formula & symmetry & system & functional & result \\
\hline
MoFe₂B₄(150) surface & Immm, orthorhombic & - & r2SCAN & vacuum work function 4.66 eV \\
MnFe₂Zn & P4/mmm, tetragonal & - & r2SCAN & E_f 0.03 eV/atom \\
Ca₂MgO₃ & Immm, orthorhombic & - & r2SCAN & E_f -2.87 eV/atom \\
ZrNbAl & Amm2 & - & r2SCAN & volume 18.6 A^3/atom \\
W₃N₅ & Cm, monoclinic & - & r2SCAN & E_f -0.49 eV/atom \\
Ti4Te5 & I4/mmm & - & r²SCAN+rVV10 & crystallographic density D_x 6.55 g/cm³; energy relative to the most stable decomposition products 213 meV per atom; cohesive energy of the solid 4.23 eV/atom; total DOS at the Fermi energy 0.59 per eV per atom \\
Cu5Se3 & Pmmn & - & HSE06+D3 & calculated E_gap 0.00 eV \\
Y₂Zn₂Se₅ & C2/m, monoclinic & - & r²SCAN+rVV10 & E_f -1.53 eV/atom \\
Ba2NbMoO6 & Fm-3m & - & the RPA on the spins' coupling (on r²SCAN+U's orbitals) & FM stabilisation energy in the random-phase approximation (RPA) -109 meV per magnetic atom \\
NaLaTc₂O₆(100) surface & Pmc2₁, orthorhombic & - & r2SCAN & surface energy γ 1.40 J m⁻² \\
HfMoRu & Cmcm, orthorhombic & - & r2SCAN & crystallographic density D_x 12.24 g/cm³; energy relative to the most stable decomposition products 231 meV per atom; cohesive energy of the solid 6.44 eV/atom; total DOS at the Fermi energy 0.71 per eV per atom \\
VO₂ & I4̄m2, tetragonal & - & r2SCAN & magnetic moment 0.00 μB per atom \\
SrVF₄ & Cmc2₁, orthorhombic & - & r²SCAN+U & modulus of rigidity (G) 25 GPa; Young's modulus of elasticity 67 GPa \\
Zr₂Co₂NiCuIn₂ & P4̄m2, tetragonal & - & r2SCAN & energy relative to the most stable decomposition products -5 meV per atom; total DOS at the Fermi energy 0.33 per eV per atom \\
Mg₂RhH₅ & P4/nmm, tetragonal & - & HSE06 & calculated direct gap E_g^dir 2.52 eV \\
BiGaCl6 & Cm & (010) surface & r²SCAN+rVV10 & surface energy γ 0.09 J m⁻² \\